Simulation summary

According to r²SCAN, TiNbW2C3 in #8 has a calculated electronic band gap of 0.00 eV. According to HSE, Fe13Co2 in C2/m has a calculated electronic band gap of 0.00 eV. According to r²SCAN, Ta2N2SO in #2 has a calculated electronic band gap of 0.75 eV. According to GGA-PBEsol, Ti7GaN2 in #225 has an average volume per atom of 13.8 Å^3/atom. At the LDA level, Hg3PI3 in Pm shows an effective mass of electrons of 0.10 m_0. At the revTPSS level, Pb3Ti2SnO9 in #8 (under uniaxial strain of -3% in the [001] direction) shows a directionally averaged hole effective mass (harmonic mean) of 0.602 m_0. At the TM level, Cu2HfP2 in #164 (biaxial ε∥ = -1.5%, (0001) plane) shows an average volume per atom of 14.6 Å^3/atom. In the lab, unstrained AuSn (B8_1, P63/mmc) shows a band gap of 0 eV (a metal, no gap). At the HSE level, NiAs-type AuSn (biaxial ε∥ = -2%, (0001) plane) shows a calculated electronic band gap of 0.00 eV.